Simulation summary

Calculations on Ba2ZrTiO6 [P4mm] with rigid-ion Morse (force field) (remark: doubtful) yield a volume of 13.8 Å3/atom.